Simulation summary

Compound; Space group; Case; Functional; Remark; Result
Fe₄MnW; #216; neutral iron-site vacancy, 24-atom simulation cell, with respect to the elemental phases; DFT-PBEsol; -; ΔEf 1.7 eV
Ir₃Fe₁₃; #123; neutral iridium-site vacancy (site 2 of 3), 32-site supercell; DFT-r2SCAN; -; "mean radial shift ⟨Δr⟩ of the defect's first neighbours (negative if inward) -0.123 Å; displacement d_max of the most displaced host atom 0.123 Å"
ordered In₀.₅Al₀.₅Sb; #115; (100) surface, 11.2 Å thin film; DFT-r2SCAN; -; electron affinity (EA) 4.0 eV
Zn₂MgSe₂Te; #156; neutral selenium-site vacancy (site 2 of 4), 48-atom simulation cell, with respect to the elemental phases; DFT-HSE06; -; ΔEf 4.0 eV
C4A3; #217; arsenic-on-oxygen substitution (3-fold site), 1/26 substitution; DD-r2SCANH; -; "calculated largest spacing between adjacent energy levels near the Fermi level 4.447 eV; calculated energy gap between occupied and unoccupied states 4.447 eV; total spin moment ms of the cell 1 Bohr magnetons; highest spin moment of any atom 0.426 Bohr magnetons"
CuY₂Se; #166; neutral antisite copper on the yttrium sublattice, 28-site supercell; HSE12s; -; density of electronic states g(E) within roughly 0.4 eV on either side of the Fermi level 0.613 states/eV per atom
AgPt₃La₂Ge₄; #115; -; DFT-r2SCAN; -; "lattice parameter along the a axis 4.416 Å; unit-cell parameter c 10.15 Å"
TiNb₃C₂Ge₂; #156; (112̄0) surface, 7.9 Å thin film; DFT-PBEsol; -; surface energy γ 2.5 J/m^2
CaLa2CoBi; P2/m; Ba substituting for La, 1 in 12; DFT-r2SCAN; -; energy of substitution 0.6 eV
PbCdK₂O₄; #10; -; DFT-r2SCAN; -; enthalpy of formation -1.4 eV per atom
AlPt₆Y₂; -; (001)-oriented film, film thickness ~12 Å, plane indexed on the ordered lattice, Au replacing the outermost Pt atoms; AM05; doubtful; density of electronic states g(E) within roughly 0.2 eV on either side of the Fermi level 0.507 states/eV per atom
ZrHfN; #10; -; PET-OMAD-S (machine-learned potential); -; "G_Hill 80.55 GPa; VRH Young's modulus 206.4 GPa; ΔH_mix relative to Hf₂N (P3̄m1) and Zr₂N (P3̄m1) -0.515 meV per atom; VRH Poisson's ratio 0.281; polycrystalline longitudinal sound velocity 5.107 km s⁻¹; aggregate shear-wave velocity VS 2.819 km s⁻¹"
InNiO3; R3c; Sn substituting for Ni, 1 in 8; DFT-r2SCAN; doubtful: it includes the strain energy of another functional's geometry; energy of substitution -2.5 eV
GaIn₃As₂Sb₂; #12; (100) surface, 6.7 Å thin film; DFT-PBEsol; -; "average nearest-neighbor distance 2.743 Å; vertical distance between the film's topmost and bottommost nuclei 5.496 Å; minimum distance between any two atoms 2.686 Å"
half-Heusler RhHfAs; #216; neutral rhodium-site vacancy, 24-atom simulation cell, with respect to the elemental phases; DFT (LDA); doubtful: it includes the strain energy of another functional's geometry; ΔEf 2.9 eV
SnBe₂SiAs₄; #82; -; MS1; -; enthalpy of formation -0.2 eV per atom